Simulation summary

[PBEsol] MoFePAs in P3m1: volume = 14 Å3/atom
[PBE0@PBE] La₈N₄S₃Se₃ in Pm: calculated VBM–CBM gap = 2.6 eV
[PBEsol] ZnBe₂H₆ in C222: mh* (harmonic average over directions) = 0.977 mₑ
[PBE] CaLi₂GeO₄ in I-42m, -1% biaxial strain in the (001) plane: calculated smallest valence-to-conduction band gap at the same k-point = 4.330 eV
[PBEsol] Tl₃Br₂I in P-6m2, +1% uniaxial strain along [0001], other dimensions held: frequency of the lowest Γ-point optical mode (negative values denote imaginary frequencies) = 28.06 cm^-1, average ε∞ = 5.565, static refractive index n(0) averaged over directions = 2.359
[PBEsol+D3(BJ)] AsAlO₃ in R3m, at 6 GPa: average electron effective mass = 0.62 mₑ
[PBEsol] HgCdMg₂Te₄ in Cm, +1.5% biaxial strain in the (001) plane: average electron effective mass = 0.09 mₑ
[optB88-vdW] Rb3Cl2Br in P-3m1: mh* (harmonic average over directions) = 1.404 mₑ, polycrystalline shear modulus in the Voigt-Reuss-Hill approximation = 12.26 GPa, modulus of elasticity (Hill average) = 30.79 GPa, single-crystal elastic constant C11 = 36.74 GPa, single-crystal elastic constant C12 = 12.11 GPa
[SevenNet-l3i5 (machine-learned potential)] Nb₂Pb₄O₉ in P-3m1: enthalpy of formation = -1.7 eV/atom
[PBE] Ge3Si11 in Imm2, at 3 GPa: volume = 20 Å3/atom
[r2SCAN+D3(BJ)] LiOH in P4/nmm, -2.4% uniaxial strain along [110]: calculated smallest valence-to-conduction band gap at the same k-point = 5.054 eV
[optB88-vdW] rock-salt HfN in Fm-3m: bulk modulus B = 272 GPa [experimental value: bulk modulus = 306 GPa (rock salt, from single-crystal elastic constants)]